First-principles data

At the LDA level, Sc₂InAlO₆ (P-6m2) (P = 16 GPa) (remark: doubtful) shows a hole mass (harmonic mean over directions) of 1.112 m_e. According to GLLB-SC, CuPt-ordered InGaP₂ (R3m) (ε_biax = +3% in the (0001) plane, all other strains zero) has a hole mass (harmonic mean over directions) of 0.276 m_e. At the r²SCAN+D3(BJ)-ATM level, Ga₂Al₂PAs₃ (P-4m2) (-1% (001) biaxial strain) shows a hole mass (harmonic mean over directions) of 0.230 m_e. At the r2SCAN level, CaGaGeH (P3m1) (-1% biaxial strain in the (0001) plane) shows a hole mass (harmonic mean over directions) of 0.151 m_e, an energy relative to the unstrained cell of 2.262 meV/atom and a mean in-plane stress, positive in tension of -1.938 GPa. According to PBE+D3, Na₅PH₂ (P4/mmm) (remark: doubtful) has a hole mass (harmonic mean over directions) of 0.525 m_e. According to r²SCAN+rVV10, PbCdTe₂ (Cm) has a hole mass (harmonic mean over directions) of 0.557 m_e. According to PBE, ZrSi₂N₄ (P2₁/m) (remark: doubtful) has a hole mass (harmonic mean over directions) of 1.528 m_e. At the LDA level, Cd₆SeSTe₄ (P3) shows a hole mass (harmonic mean over directions) of 0.135 m_e. According to PBE, Pb₆OTe₅ (C2/m) has a hole mass (harmonic mean over directions) of 0.194 m_e. At the PBEsol+D3(BJ) level, Al₄PAs₃ (Cm) (-2.25% (001) biaxial strain) shows a hole mass (harmonic mean over directions) of 0.340 m_e. At the LDA level, Cu₂InAlTe₄ (I-4) (uniaxial strain ∥ [110]: -2.4%) shows a hole mass (harmonic mean over directions) of 0.113 m_e. At the PBE level, Li₂HfWO₆ (C2) (+1.6% [001] uniaxial strain, lateral dimensions fixed) (remark: doubtful) shows a hole mass (harmonic mean over directions) of 2.463 m_e. At the optB88-vdW level, Ga₂InP₃ (P3m1) (-2.25% (0001) biaxial strain) shows a hole mass (harmonic mean over directions) of 0.217 m_e. According to LDA, CdZn₃Te₄ (P3m1) (+1.2% (0001) biaxial strain) has a hole mass (harmonic mean over directions) of 0.194 m_e. At the PBE level, SnGeSi₂O₈ (Pm) (P = 5 GPa) shows a hole mass (harmonic mean over directions) of 1.438 m_e. According to vdW-DF, GeF₂ (Pnma) (uniaxial strain ∥ [010]: +3%) (remark: doubtful) has a hole mass (harmonic mean over directions) of 5.186 m_e.